First-principles data

Q: What does transition-state theory on rev-vdW-DF2//r2SCAN+rVV10 give for the reaction O-H* + SiMe2(NMe2)2 → O-SiMe(NMe2)2* + CH4 (first ligand exchange) on OH-terminated α-cristobalite SiO$_2$(101), 4.9 single SiOH/nm² (in-plane supercell area 1.63 nm²) (remark: r2SCAN+rVV10 missed its lab check on barriers)?
A: The log10 of the rate constant in s⁻¹ from the adsorbed state at 100 °C is -12.8, the log10 of the rate constant in s⁻¹ from the adsorbed state at 200 °C is -7.3, the log10 of the rate constant in s⁻¹ from the adsorbed state at 300 °C is -3.7 and the log10 of the rate constant in s⁻¹ from the adsorbed state at 400 °C is -1.2.

Q: What does r2SCAN+rVV10 give for SiBr$_4$ on the hydroxylated (0001) face of alpha-phase Al$_2$O$_3$ bearing 15.3 bridging OH nm⁻² (associative (non-dissociative) adsorption at 0.73 nm⁻²)?
A: The Bader net charge on the adsorbed molecule or its fragments is 0.03 e and the vacuum energy level shift on adsorption is -0.03 eV.

Q: What does r²SCAN give for Ce-doped t-Hf$_{0.5}$Zr$_{0.5}$O$_2$ (P42/nmc, 6.25% Ce on cation sites) (epitaxial constraint: polar phase (111), biaxial strain +2%, orientation of lowest energy for this phase, 1 SQS, Hf$_{15}$Zr$_{15}$Ce$_2$O$_{64}$) (remark: not checked against measurements; the tetragonal cell is distorted, and is tetragonal only on average)?
A: The smallest pseudocubic lattice constant is 5.116 angstrom, the middle pseudocubic lattice parameter is 5.149 angstrom and the longest edge of the pseudocubic cell is 5.267 angstrom.

Q: What does r2SCAN-D4//PBE0-D3(BJ) give for the gas-phase reaction AlCl2(NHEt) → AlHCl2 + HN=CHMe (remark: not checked against measurements)?
A: The heat of reaction at 298 K (ΔH, negative if exothermic) is 184.5 kJ mol⁻¹.

Task: estimate the ωB97M-V//ωB97X-D3(BJ) result for the gas-phase dissociative ionization e⁻ + Ni(CO)(PMe3) → Ni(PMe3) + CO⁺ + 2 e⁻ (remark: not checked against measurements; a ground state's spin is unsure).
Answer: thermodynamic threshold energy at 0 K 16.22 eV

Task: estimate the r2SCAN+rVV10 result for one HF molecule in methylated silica glass (SiCOH) with equal numbers of methyl groups and Si atoms (simulation cell Si$_{22}$C$_{22}$O$_{33}$H$_{66}$) (at one cell's lowest site, centred 2.32 Å from the nearest atom of the undisturbed glass, closest contacts H to O 1.62 Å and F to H 2.41 Å, at rest) (remark: the glass is a bond-switching model).
Answer: total Bader charge of the molecule -0.05 e, molecular bond length 0.960 angstrom, maximum displacement magnitude among the glass matrix atoms 0.26 angstrom and strain energy stored in the glass 0.06 eV

Task: estimate the GGA-PBEsol result for Li and In co-doped wurtzite ZnO (8.33% and 8.33% of cation sites, respectively) (σ = 0, monodomain, single SQS configuration, Zn$_{40}$Li$_4$In$_4$O$_{48}$) (remark: not checked against measurements; the gap is narrow, which makes responses unsure).
Answer: elastic modulus C11 180 GPa, elastic modulus C12 108 GPa, elastic modulus C13 91 GPa, elastic modulus C33 164 GPa and elastic modulus C44 34 GPa

Task: estimate the PBEsol ΔSCF on HSE06 geometries result for an O atom (bonded to 2 Si at 1.61 to 1.62 Å with an angle of 130°; 1.3 Å into the amorphous SiO2 from the SiO2/HfO2 interface nearest the channel's upper face) in a stack of La-doped HfO2/SiO2 on Si(001) (remark: atoms' shifts narrowly missed their lab check; one small model of the interface).
Answer: O 1s photoelectron peak shift in binding energy, zeroed at the mean line within the amorphous SiO$_2$ film on the channel's upper side 0.22 eV, O 1s core-level shift in the initial-state approximation, relative to the average for atoms inside the amorphous SiO$_2$ covering the top face of the channel 0.19 eV and final-state term of ΔBE(O 1s) vs. avg. BE inside a-SiO$_2$ on the channel's top side 0.03 eV